Calculated properties

alpha-GaN, Ge_Ga–N_i complex, N↑ − N↓ equivalent to 1 μB at q = +1 and 0 μB at q = 0
functional: HISS
offset ΔQ of the potential energy curve minima for charge states +1 and 0: 1.83 amu^½ Å
largest atomic displacement between the +1 and 0 charge states: 0.18 Å

bare InP(110), surface In atom (bonded to 3 P, and to O of the adsorbate; 0.5 Å below the adsorbate-free surface's top heavy atom) beside intact adsorbed H2O, coverage 0.68 per nm²
functional: r2SCAN ΔSCF on r2SCAN+rVV10 geometries
remark: its lab check passed, but had no case like this
indium 3d5/2 core-electron binding energy shift (ΔCEBE) from the same level in the substrate: 0.14 eV
In 3d5/2 BE shift from the substrate line (initial-state part only): -0.14 eV
In 3d5/2 XPS shift due to final-state effects, measured from the substrate's own peak: 0.28 eV

Co (No. 225), suspended (111)-oriented film, 4 nm in thickness,, 20 atomic layers thick, [10-1] transport at 300 K, states projected onto atom-centered spheres
functional: PBEsol
remark: a lower magnetic state may have been missed
fraction of the ballistic conductance carried by layer 7 from the top: 5.2 %
fraction of the ballistic conductance carried by layer 8 from the top: 5.1 %
fraction of the ballistic conductance carried by layer 9 from the top: 5.2 %
fraction of the ballistic conductance carried by layer 10 from the top: 5.2 %

Sc-substituted GaSb (F-43m, 3.12% Sc occupancy on the Ga site, 5.5×10²⁰ cm⁻³), ordered neutral dopants, r2SCAN+rVV10 lattice parameters of the pristine host, spin-orbit coupling neglected
functional: TASK on r2SCAN geometries
remark: not checked against measurements
ratio of doped to pristine conduction band velocity where E_F would lie with one electron per dopant, corrected for the array's zone folding: 0.88
unfolded conduction-band spectral weight at the Fermi level expected for one electron per dopant: 80 %
Sc character of the conduction band at the Fermi level corresponding to one electron per dopant: 7.3 %
replaced-atom character of the undoped conduction band at the energy corresponding to a filling of one electron per dopant: 1.5 %

bilayer of boron phosphide on WSSe (Se-W-S from the bottom) sliding from AbA Bc to AbA Ca stacking, sites labeled bottom to top, uppercase for anions and lowercase for cations, strained to the same lattice parameter
functional: rev-vdW-DF2
remark: not checked against measurements
lattice parameter: 3.221 Å

m-HfO2(-111) (hydroxylated, terminal OH 2.3/nm², bridging OH 2.3/nm²), ordered monolayer of the silanetriol C18H40O3Si (O-H* + R-Si(OH)3 → O-Si(OH)2R* + H2O, R = octadecyl), molecular coverage 4.58 nm⁻², 2 per periodic cell
functional: rev-vdW-DF2
remark: the silanes aren't cross-linked
gauche defect count of the molecular tails: 0 per cell
average number of bonds formed with the substrate: 2.5 per molecule
mean Si_ads–O_surf bond length: 1.73 Å
mean O_ads–Hf_surf bond length: 2.21 Å

intergranular diffusion of Ti along the Σ9 (221)[1-10] symmetric tilt boundary in fcc Al
functional: r2SCAN
remark: this method missed its lab check
diffusion activation energy along [1-10], including any defect formation: 1.55 eV
diffusion activation energy along [11-4], including any defect formation: 1.62 eV
minimum activation energy over directions, referenced to bulk diffusion: -0.77 eV
minimum Q_gb plus segregation energy, relative to lattice diffusion: -0.77 eV

α-Ga2O3 (R-3c) with W at 3.12% of the Ga positions and a dopant density of 1.3 × 10²¹ /cm³, periodic neutral dopants, r2SCAN lattice of the undoped material, dopant site symmetry 3, SOC not included
functional: r2SCAN
remark: not checked against measurements
band centre of the minority-spin W d states in the conduction band above the VBM: 6.11 eV
onset of the minority-spin W d-derived conduction-band states above the VBM: 6.03 eV
E_top(W d, minority spin, in CB) − E_VBM: 6.21 eV
occupancy of the minority-spin W d level in the conduction band: 0.0 %
localisation on W of the minority-spin W d level resonant in the conduction band: 68 %